compound, symmetry, case, method, remark, substitution energy [eV]
C2 N4 Sr1 Zn1, "P21/m, no. 11", "O on the N site (ON) (site 2 of 3), on 1 of 16 sublattice sites", r²SCAN, -, -0.75
Hf-Ti-Al compound Hf3TiAl8, "R3m, no. 160", "Zr on the Ti site (ZrTi), on 1 of 4 sublattice sites", HSE, -, -0.72
barium lanthanum niobium oxide (Ba2LaNbO6), "C2/m, no. 12", "Ni on the Nb site (NiNb), on 1 of 4 sublattice sites", r²SCAN+rVV10, doubtful: it includes the strain energy of another functional's geometry, 9.59
niobium copper silicide (Nb5Cu4Si4), "I4/m, no. 87", "Pb on the Si site (PbSi), on 1 of 12 sublattice sites", HSE, -, 3.28
SrAu2Ga2, Cmme, "Hg substituting for Ga (5-fold site), 1 in 12", r²SCAN+D3(BJ)-ATM, -, 0.56
monoclinic In2Ge2O7, -, "Te on the Ge site (TeGe), on 1 of 6 sublattice sites", HSE, -, 3.86
As1 Ca2 K2 P1, "P4mm, no. 99", "Ge on the As site (GeAs), on 1 of 4 sublattice sites", r²SCAN, -, 2.67
Y-Cu-Ga compound Y2CuGa, "P4/mmm, no. 123", "Li on the Ga site (LiGa), on 1 of 8 sublattice sites", r²SCAN, -, 1.19
stannite Cu2HgSiTe4, I-42m, "Ag substituting for Si, 1 in 5", r²SCAN+SOC, -, 0.65
Sc-Ag-Zn-Al compound ScAgZnAl, "F-43m, no. 216", "Sn on the Al site (SnAl), on 1 of 8 sublattice sites", r²SCAN+D3(BJ), -, 0.56
AlB2-type ScB2, -, "O on the B site (OB), on 1 of 16 sublattice sites", HSE, -, -0.12
Ruddlesden–Popper Ba3Sn2O7, -, "In on the Sn site (InSn), on 1 of 4 sublattice sites", r²SCAN, -, 2.31